According to r²SCAN, Ba2Zn17 (space group R-3m, #166) has an absorption cross section per particle volume (C_abs/V) for a small sphere immersed in water, 400 to 700 nm of 9.1 μm²/μm³ and an absorption cross section per particle volume (C_abs/V) for a small sphere immersed in water, 700 to 1350 nm of 3.1 μm²/μm³.
At the r²SCAN level, SrCaAl (space group Cmcm, #63) shows an absorption cross section per particle volume (C_abs/V) for a small sphere immersed in water, 400 to 700 nm of 43 μm²/μm³ and an absorption cross section per particle volume (C_abs/V) for a small sphere immersed in water, 700 to 1350 nm of 7.8 μm²/μm³.
According to r²SCAN, Mg4Ru2GeSi (space group P-6m2, #187) has an absorption cross section per particle volume (C_abs/V) for a small sphere immersed in water, 400 to 700 nm of 20 μm²/μm³ and an absorption cross section per particle volume (C_abs/V) for a small sphere immersed in water, 700 to 1350 nm of 6.9 μm²/μm³.
At the r²SCAN level, D03 TbMg3 shows an absorption cross section per particle volume (C_abs/V) for a small sphere immersed in water, 400 to 700 nm of 18 μm²/μm³ and an absorption cross section per particle volume (C_abs/V) for a small sphere immersed in water, 700 to 1350 nm of 4.8 μm²/μm³.
According to r²SCAN, ZrZnAl (space group P-6m2, #187) has an absorption cross section per particle volume (C_abs/V) for a small sphere immersed in water, 400 to 700 nm of 13 μm²/μm³ and an absorption cross section per particle volume (C_abs/V) for a small sphere immersed in water, 700 to 1350 nm of 5.3 μm²/μm³.
At the r²SCAN level, Mg3ZnGa3 (space group C2/m, #12) shows an absorption cross section per particle volume (C_abs/V) for a small sphere immersed in water, 400 to 700 nm of 7.7 μm²/μm³ and an absorption cross section per particle volume (C_abs/V) for a small sphere immersed in water, 700 to 1350 nm of 4.2 μm²/μm³.
At the r²SCAN level, Mg3Zn4Al2 (space group C2/m, #12) shows an absorption cross section per particle volume (C_abs/V) for a small sphere immersed in water, 400 to 700 nm of 7.1 μm²/μm³ and an absorption cross section per particle volume (C_abs/V) for a small sphere immersed in water, 700 to 1350 nm of 2.7 μm²/μm³.
At the r²SCAN level, La3Zn2Si2 (space group C2/m, #12) shows an absorption cross section per particle volume (C_abs/V) for a small sphere immersed in water, 400 to 700 nm of 16 μm²/μm³ and an absorption cross section per particle volume (C_abs/V) for a small sphere immersed in water, 700 to 1350 nm of 6.1 μm²/μm³.